First-principles data

Ag1 La1 Y4 (P4/mmm, #123); r2SCAN; log moment slope with log volume 0.41; hydrostatic bulk modulus 43.0 GPa
P1 S5 Sc7 (Cmcm, #63); r2SCAN; mean Bader charge (Sc) 1.50 e; mean Bader charge (P) -2.25 e; mean Bader charge (S) -1.65 e